Cu1 In1 Y1 (P-62m) by r²SCAN => resistivity × MFP, worst axis 41.2 ×10⁻¹⁶ Ω m²
B3 Mo1 Ni1 W2 (Cmcm) by r²SCAN => resistivity × MFP, worst axis 16.1 ×10⁻¹⁶ Ω m²
Bi1 Ti3 (Cmcm) by r²SCAN => resistivity × MFP, worst axis 35.9 ×10⁻¹⁶ Ω m²
Co2 Ga8 Ni1 (Cmmm) by r²SCAN => resistivity × MFP, worst axis 23.7 ×10⁻¹⁶ Ω m²
Ca1 Ga2 Ir2 (I4/mmm) by r²SCAN => resistivity × MFP, worst axis 18.9 ×10⁻¹⁶ Ω m²
Al1 Cu3 Ge4 La2 (P-4m2) by r²SCAN => resistivity × MFP, worst axis 104 ×10⁻¹⁶ Ω m²
Ba2 Mg3 Sn4 (C2/m) by r²SCAN => resistivity × MFP, worst axis 81.6 ×10⁻¹⁶ Ω m²
MgPt2Ge (Cmcm) by r²SCAN => resistivity × MFP, worst axis 31.6 ×10⁻¹⁶ Ω m²
Al1 Au1 Er1 (Pnma) by r²SCAN => resistivity × MFP, worst axis 28.8 ×10⁻¹⁶ Ω m²
La2AgIn3 (Pmm2) by r²SCAN => resistivity × MFP, worst axis 44.8 ×10⁻¹⁶ Ω m², spin polarization P of the electric current -17 %
Cu1 Nb1 Sn1 (Pnma) by r²SCAN => resistivity × MFP, worst axis 78.3 ×10⁻¹⁶ Ω m²
Be2 Co3 Ge1 (P-3m1) by r²SCAN => resistivity × MFP, worst axis 12.2 ×10⁻¹⁶ Ω m²